Computed values

Formula  Symmetry  Method  net magnetic moment μ [μB per atom]
NiGeF₄  Pmn2₁  HSEsol  0.3